{"compound": "C₃HfMoW", "space_group": "P3m1", "method": "DFT-r2SCAN", "calculated band gap [eV]": 0.00}
{"compound": "c-BN", "system": "(110)-plane biaxial strain: +1%", "method": "HSE06@PBE", "calculated band gap [eV]": 5.77, "lab value": "unstrained BN (zincblende, F-43m): band gap 6.36 eV (298 K)"}
{"compound": "B3 BeSe", "system": "at a pressure of 8 GPa", "method": "HSE06+D3(BJ)", "calculated band gap [eV]": 3.26, "lab value": "BeSe (F-43m) at ambient pressure: band gap 4.2 eV"}
{"compound": "rock-salt SrS", "space_group": "Fm-3m", "method": "HSE06@PBE", "calculated band gap [eV]": 3.46, "lab value": "band gap 4.3 eV (face-centred cubic)"}
{"compound": "LiMgPdCd", "space_group": "F-43m", "method": "DFT-PBE", "calculated band gap [eV]": 0.00}
{"compound": "InAl3N2As2", "space_group": "P-4m2", "method": "DFT-PBEsol", "remark": "doubtful: the gap is so narrow that the bands may be crossed or inverted", "calculated band gap [eV]": 0.10}
{"compound": "SnGe", "space_group": "F-43m", "system": "-1.6% biaxial strain in the (001) plane", "method": "RPBE", "calculated band gap [eV]": 0.00}
{"compound": "rock-salt CaSe", "space_group": "Fm-3m", "system": "at 6 GPa", "method": "DFT-HSE06", "calculated band gap [eV]": 2.72, "lab value": "CaSe (NaCl type, Fm-3m) at ambient pressure: band gap 3.85 eV (single crystal, 2 K, indirect, X conduction band to Γ valence band)"}
{"compound": "GaN", "system": "(112̄0)-plane biaxial strain: +1.6%", "method": "HSE06@PBE", "calculated band gap [eV]": 2.89, "lab value": "unstrained GaN (P63mc): band gap 3.4 eV (bulk)"}
{"compound": "chalcopyrite GeP₂Zn", "space_group": "I4̄2d", "method": "HSE06@PBE", "calculated band gap [eV]": 1.89, "lab value": "band gap 2.2 eV (chalcopyrite, 298 K)"}
{"compound": "N₄TaTi₂Zr", "space_group": "P4mm", "method": "DFT-PBE", "calculated band gap [eV]": 0.00}
{"compound": "CNSiTi", "space_group": "P4/mmm", "method": "DFT-PBEsol", "calculated band gap [eV]": 0.00}